Computed values

With r2SCAN-D4/SMD//B3LYP-D4, we obtain for OH⁻-induced cleavage in water of the Ge–Si bond in a Ge(OSiH3)2(SiH3)-SiH3 cluster representing SiGe below its native oxide layer (with 3 extra explicit water molecules and 1 M etchant, via an associative route) (remark: this method missed its lab check; the change with temperature is unreliable; rough, as its top isn't a saddle; ωB97M-V's barriers for Ge and SiGe are far above those from measured etch rates) a common logarithm of the transition-state theory (TST) rate per bond per second in 1 molar etchant at 80 °C of 0.7.
Calculations on the aqueous cleavage of the Si-Ge bond of Si(OSiH3)2(GeH3)-GeH3 (a cluster model of SiGe under its native oxide) by water (adduct-free direct route in pure H₂O, 3 explicit waters in addition to the reactants) with r2SCAN-D4/SMD//B3LYP-D4 (remark: this method missed its lab check; the change with temperature is unreliable; ωB97M-V's barriers for Ge and SiGe are far above those from measured etch rates) yield a per-bond log10 TST rate (rate in s⁻¹) in water alone at T = 80 °C of 1.2 and a per-bond log10 TST rate (rate in s⁻¹) in water alone at T = 160 °C of 1.8.